{"compound": "WSi₂", "space_group": "I4/mmm, #139", "system": "free-standing 1.17 nm thick (001) film, 9-atomic-layer slab, both surfaces Si-terminated, unrelaxed spacing of 1.29 Å to the subsurface W layer, T = 300 K, transport along [010]", "method": "DFT (r2SCAN)", "remark": "not checked against measurements", "width-normalized ballistic conductance [G₀/nm]": 4.83, "area-normalized ballistic conductance [×10¹⁵ S/m²]": 0.320, "ballistic conductance per unit area normalised by its bulk value": 2.49, "σ/σ_bulk in the constant relaxation time approximation with τ = τ_bulk": 1.67}